Simulation summary

According to PET-MAD-S 1.6 (machine-learned potential), Ti6N (P-31m) has an E_f of -0.61 eV/atom.